Calculated properties

When the recoil ejection of Hf from the surface of hydroxylated monoclinic HfO2(-111), with 2.3 terminal OH and 2.3 bridging OH per nm² (kick along the outward normal to the Hf atom, which has 6 Hf-O bonds to the surface and lies 2.28 Å below the highest atom, 1.31 nm² cell at 0 K, one trajectory after a recoil of 22.24 eV, the departing fragment being the kicked atoms with any ligands that hung on them, less any that have broken away) is calculated with r2SCAN molecular dynamics (remark: may be off, as the trajectory didn't conserve energy well), the highest inward force on the departing fragment is 8.00 eV/Å and the rise of the leaving fragment at the point of greatest force pulling it back is 1.16 Å.
When (001)-oriented polar orthorhombic ZrO2 (space group Pca2_1) between short-circuited titanium-terminated TiN(111) electrodes (8 cation planes thick, rock-salt TiN strained to fit the film, abrupt single-domain model, polarization counted from cubic fluorite, with 1/2 H added for each outermost cation at its top interface, at the top electrode) is calculated with r2SCAN+rVV10 (remark: this method missed its lab check; a band edge is near the Fermi level in r2SCAN+rVV10, so carriers may spill into the film; electrons in the film probably pin an interface's barrier; includes any change in the interface's bonding), the electron barrier change ΔΦ_n upon polarization switching (away from the electrode minus toward it) is 0.07 eV.
When an antiparallel bilayer of CdI2-type ZnBr2 on SnSe2 midway between AbC AcB and AbC BaC stacking (stacking listed bottom to top, anions in uppercase, layers strained to a common in-plane lattice constant) is calculated with HSE06-D3(BJ) on r2SCAN+rVV10 geometries (remark: not checked against measurements; sensitive to the layer spacing, which this method didn't relax), the total energy relative to the AbC AcB stacking is 18.16 meV per unit cell.
We ran PBEsol ΔSCF on HSE06 geometries on an N atom (bonded to 4 Ga at 1.91 to 1.97 Å; 2.4 Å from the defect's centre; 4.3 Å into the GaN from the interface at the Ga face (0001) of GaN) at interstitial H (charge -1; 2.9 Å into the GaN from the interface at the Ga face (0001) of GaN) in a stack of pseudomorphic Al0.25Ga0.75N on GaN(0001) (remark: atoms' shifts narrowly missed their lab check; one small model of the interface; the alloy is an ordered stand-in) and found that its N 1s core-level shift relative to the same atom in the defect-free structure is -0.75 eV, its contribution of initial-state effects to the nitrogen 1s XPS shift compared with the same atom without the defect is -0.72 eV and its contribution of final-state screening to the nitrogen 1s XPS shift compared with the same atom without the defect is -0.03 eV.
We ran PBEsol on rescaled r2SCAN geometries on a free-standing (110) nanofilm (thickness 2.27 nm) of molybdenum disilicide in No. 139 (10-atomic-layer film with current flowing along [1-1-1] at 300 K) (remark: not checked against measurements) and found that its ballistic conductance per unit width G/W is 8.02 G₀/nm, its ballistic Landauer conductance per cross-sectional area G/A is 0.275 ×10¹⁵ S/m², its ballistic G/A as a fraction of the bulk value is 1.77 and its σ/σ_bulk in the constant relaxation time approximation with τ = τ_bulk is 1.07.
When the band of the N-H stretch of hydrogen-bonded NH2 bonded to Hf and Si (one mode per cell) at the reacting site before the step N-HfCl3* + N2H4 → N-HfCl2(NHNH2)* + HCl (earlier: HfCl4 binds at N-H and loses Cl as HCl) on β-Si3N4(0001) with 6.0 NH2/nm² and 6.0 NH/nm² (lateral cell size 1.5 nm²) is calculated with r2SCAN+rVV10 (remark: such values missed their lab check in r2SCAN+rVV10), the band position (harmonic approximation) is 3320 cm⁻¹ and the harmonic band position after H → D exchange is 2412 cm⁻¹.
When the reaction RhO(Cp)* → Rh(Cp)* + O* on Rh(100) is calculated with harmonic transition-state theory on rev-vdW-DF2 (remark: this method missed its lab check on barriers; the barrier may be far too high, as the path may not begin at the reactant's lowest pose), the log10 of the reverse rate coefficient in s⁻¹ per surface site at 300 °C, for unit coverages of the reacting species is 6.8.
We ran ωB97M-V/SMD//B3LYP-D4 on the second intermediate in the aqueous cleavage of the Si-Ge bond of Si(GeH3)2(OH)-GeH3 (a cluster model of SiGe) by HF2⁻ with NH4⁺ (3 further explicit waters, etchant at 1 mol/L, its parts already together, associative path; at this point: with the bond broken and a new group on the center) and found that its IAO charge on the central Si atom is 1.17 e, its IAO atomic charge on the departing Ge atom is -0.35 e and its WBI of the newly formed Si–F bond is 0.59.
We ran RPBE on silicon carbide in No. 216 (relaxed [100] tensile loading at a fixed hydrostatic pressure of 8 GPa, with the pressurized crystal as the stress and strain reference) and found that its true axial stress σ_t under 15% tensile strain is 55.2 GPa, its true axial stress σ_t under 17.5% tensile strain is 63.9 GPa, its true axial stress σ_t under 20% tensile strain is 72.1 GPa, its true axial stress σ_t under 22.5% tensile strain is 79.7 GPa, its true axial stress σ_t under 25% tensile strain is 86.4 GPa and its true axial stress σ_t under 27.5% tensile strain is 92.0 GPa.
When an ordered monolayer of the alcohol C12H26O (R-OH → RO* + H*, R = dodecyl, H* on a surface anion) on bare tetragonal SrTiO3(001), TiO2-ended (3.3 molecules per nm², 1 per cell) is calculated with optB88-vdW on rev-vdW-DF2 geometries (remark: not checked against measurements), the SAM formation energy per molecule vs the unfunctionalized surface and gas-phase precursor (negative if exothermic) is -2.85 eV.
When an O atom (neighbours Ga at 1.92 Å (which has 4 O), Zn at 2.00 Å (4 O), Zn at 2.01 Å (4 O), Zn at 2.15 Å (4 O); 3.04 Å from the defect) at an O vacancy (charge 0; the missing O was bonded to 2 Ga and 1 Zn; nearest metals Ga at 1.7 Å, Zn at 1.9 Å, Ga at 2.9 Å, Ga at 3.0 Å and Ga at 3.6 Å) in amorphous Ga-Zn oxide (Ga:Zn = 1:1) is calculated with LAK with a full core hole on r2SCAN geometries (remark: such values missed their lab check; a learned potential made the glass; includes a lasting rearrangement of the glass), the chemical shift of the O K absorption edge onset vs. the same atom with the defect absent is 0.86 eV and the ΔE_centroid (O K-edge XAS, relative to the same atom without the defect) is -0.01 eV.
We ran HISS on interstitial Ga near the interface of a-SiO2 on a-InGaZnO4 (interface model 2) (2.3 Å deep in the amorphous SiO2 measured from interface #2, number of O bonds 4 for charge +3 e and 1 for charge +1 e) (remark: one site in one model; not converged with the cell's size; its depth differs with its charge; the same calculation in HSE06 missed its lab check) and found that its effective correlation energy U for defect charge q = +2 is -1.17 eV.
We ran rev-vdW-DF2 on the band of the Mo-O stretch of O bonded to Ir and Mo (one mode per cell) at the reacting site after the step MoOCl4 → MoOCl3* + Cl* on Ir(111) with no preadsorbed species (lateral cell size 1.0 nm²) (remark: the product may have lower forms) and found that its average length of the stretching bonds is 1.781 Å.
We ran r2SCAN ΔSCF on a Ga atom (with a share of the trapped electrons; neighbours O at 1.84, 1.89 and 2.04 Å; H at 2.20 Å; nearest metal Ga at 2.39 Å; 1.92 Å from the defect) at an O vacancy holding one H (charge -1; as H on metal; the missing O was bonded to 3 Ga; nearest metals Ga at 1.9 Å, Ga at 2.0 Å, Ga at 2.5 Å, Ga at 2.9 Å and Zn at 3.0 Å) in amorphous Ga-Zn oxide (Ga:Zn = 5:1) (remark: not checked against measurements; a learned potential made the glass; metals trap two of the electrons; includes a lasting rearrangement of the glass; without the cell's charged background, about 0.2 eV higher per unit of positive charge) and found that its E_B(Ga 2p) − ⟨E_B(Ga 2p, defect-free film)⟩ is -0.88 eV.
We ran r2SCAN meta-GGA on a complex of N at the O position and Ga at the Ge position in tetragonal germanium dioxide (ground-state structure at each charge state q) (remark: depends on the cell's size; not checked against measurements) and found that its lowest principal value of the elastic dipole tensor for q = +4, E_F = E_VBM (positive = expansive) is 18.3 eV, its middle eigenvalue of the elastic dipole tensor, charge state +4, E_F at the valence band maximum (positive for lattice expansion) is 24.4 eV and its largest principal elastic dipole component, q = +4, Fermi level referenced to and set at the VBM (positive sign for lattice dilation) is 35.5 eV.
We ran HSE06 hybrid DFT on a complex of a Cu interstitial defect and Ga at the Al position in sapphire (alumina) (charge +2, spin 1/2, about C1 symmetry, nucleus: O with 1 Cu at 1.90 Å, 3 Al at 1.90 to 2.09 Å and 1 Ga at 2.17 Å, 1.9 Å from the atom with the most spin) and found that its ¹⁷O isotropic hyperfine coupling constant is -38.4 MHz, its ¹⁷O dipolar hyperfine coupling T (A∥ = a_iso + 2T) is -17.2 MHz, its eQV_zz/h at the ¹⁷O nucleus is 2.61 MHz, its EFG asymmetry (V_xx − V_yy)/V_zz is 0.79, its ∫(ρ↑ − ρ↓) dV over the atom's Voronoi cell is 0.091 electrons and its N_s↑ − N_s↓ in the atom's PAW sphere is 0.005 electrons.